DFT results

## bare (111)-oriented silver surface, surface Ag atom (bonded to 9 Ag, and to N of the adsorbate; level with the adsorbate-free surface's top heavy atom; one of 2 alike) beside the adsorbed product of the step N2H4 → NHNH2* + H* (N2H4 dissociates at a bond to H), coverage 0.87 per nm²
PBEsol ΔSCF on r2SCAN+rVV10 geometries results
remark: the product may have lower forms
core-level Ag 3d5/2 binding energy (from the Fermi level, calibrated to one measured line): 368.07 eV
core-level Ag 3d5/2 binding-energy shift (relative to the substrate's own line): -0.24 eV